Q: What does DD-RSH-CAM give for Pt<sub>Si</sub> in quartz (silica) (P3<sub>2</sub>21)?
A: The zero-phonon transition energy for electron capture by the q = 0 defect is 5.74 eV, the structural relaxation energy after a defect of charge 0 captures an electron is 1.28 eV, the average vibrational quantum for electron capture by a centre of charge 0 is 101 meV, the lower bound to the Huang-Rhys S factor for electron capture at a centre in charge state 0 is 12.6, the classical barrier height E<sub>b</sub> for radiationless electron capture at defect charge 0 is 3.90 eV and the emission peak energy for radiative electron capture in charge state 0 is 4.46 eV.

Q: What does HSE06 on r2SCAN geometries give for an O atom (bonded to 1 In, 1 Ga and 2 Zn; 3.17 Å from the defect) at interstitial H (charge -1; as a hydroxyl; nearest metals In at 2.5 Å, Zn at 2.6 Å, In at 2.6 Å, Ga at 2.8 Å and Zn at 2.8 Å) in a-InGaZnO<sub>4</sub> (cooling rate 3 K/ps) (remark: such values missed their lab check; a learned potential made the glass; it may ionize in a larger cell; metals trap two of the electrons, and in HSE06 such forms are almost never as stable as charge +1)?
A: The ¹⁷O quadrupole coupling constant (C_Q) is 2.49 MHz.

Task: estimate the rev-vdW-DF2//r2SCAN+rVV10 result for the reaction SiH3CH3(g) → SiH3* + CH3* (dissociative adsorption) at neighbouring atoms of two dimers in one row (bare Si and bare Si) on Si(001)-(2×1):H surface, apart from the reacting sites (periodic surface cell, 2.36 nm²) (remark: not checked against measurements).
Answer: reactant adsorption energy (negative if bound) -0.48 eV and E<sub>rxn</sub> (product vs. separated reactants) -2.50 eV

Task: estimate the r2SCAN+rVV10 result for a Hf atom (in C6H18HfN3; bonded to 3 N, and to N and 2 O of the surface) of the adsorbed product of the step N-H* + Hf(NMe2)4 → N-Hf(NMe2)3* + HNMe2 on aminated m-HfO<sub>2</sub>(001) (3.8 μ-NH<sub>2</sub> nm⁻², 3.8 μ-OH nm⁻²) (areal coverage of 0.95 per square nanometer) (remark: the surface is metastable, as it has a lower form; the product may have lower forms).
Answer: shortest Hf–N bond length 2.05 Å, largest bond length d(Hf–N) 2.27 Å, Hf–N(surf) bond length 2.10 Å, distance from Hf to the nearest surface O atom 2.23 Å, maximum Hf–O bond distance to the substrate 2.50 Å and z coordinate relative to the highest non-hydrogen atom of the slab without adsorbate 1.2 Å

Task: estimate the RPBE//rev-vdW-DF2 result for the step in which adsorbed CH<sub>2</sub>C(O)CHC(C)O and adsorbed O react to give adsorbed CHC(O)CHC(C)O and adsorbed OH on Mo(111) (remark: not checked against measurements).
Answer: ΔE<sub>rxn</sub> (species adsorbed separately) 0.56 eV